crystal  space group  functional  mean distance between the ruthenium site and the 12 closest atoms [Å]
V₃Ru₂  C2/m, monoclinic  DFT (r2SCAN)  2.713
Ru5Pt3  C2/m  DFT-PBEsol  2.699
Co₂Ag₂Ru₃  Cm, monoclinic  DFT-PBEsol  2.684
Co₃Ru₂Si₅  C2/m, monoclinic  DFT (r2SCAN)  2.599
Co₅Ru₂  C2/m, monoclinic  DFT-PBEsol  2.495
CoAgRu₆  P2/m, monoclinic  DFT (r2SCAN)  2.682